Calculated properties

compound, space group, system, functional, peak figure of merit with holes at 300 K for the calculated lattice
2H-InSe, P63/mmc, -, "derived from AMSET without the carriers' screening of phonons (r²SCAN's bands fitted to HSE06's, with spin-orbit coupling), and from the phonons' Boltzmann equation (r²SCAN+rVV10)", 0.0204
In2MgGeN4, Pmn21, "temperature: 300, bands: hse06, carriers: holes, doping: 19", "derived from AMSET without the carriers' screening of phonons (r²SCAN's bands fitted to HSE06's, with spin-orbit coupling), and from the phonons' Boltzmann equation (r²SCAN+rVV10)", 0.0060
ScCuBa2O4, P4/mmm, -, "derived from AMSET without the carriers' screening of phonons (r²SCAN's bands fitted to HSE06's, with spin-orbit coupling), and from the phonons' Boltzmann equation (r²SCAN+U)", 0.0259
CuTaO3, C2/m, -, "derived from AMSET without the carriers' screening of phonons (r²SCAN's bands fitted to HSE06's, with spin-orbit coupling), and from the phonons' Boltzmann equation (r²SCAN+U)", 0.0127
Ag2BeGeSe4, I-4, -, "derived from AMSET without the carriers' screening of phonons (r²SCAN's bands fitted to HSE06's, with spin-orbit coupling), and from the phonons' Boltzmann equation (r²SCAN)", 0.154
Tl2TiO3, Pnma, -, "derived from AMSET without the carriers' screening of phonons (r²SCAN's bands fitted to HSE06's, with spin-orbit coupling), and from the phonons' Boltzmann equation (r²SCAN+U)", 0.1089
olivine-type Mg2GeSe4, -, -, "derived from AMSET without the carriers' screening of phonons (r²SCAN's bands fitted to HSE06's, with spin-orbit coupling), and from the phonons' Boltzmann equation (r²SCAN+rVV10)", 0.0243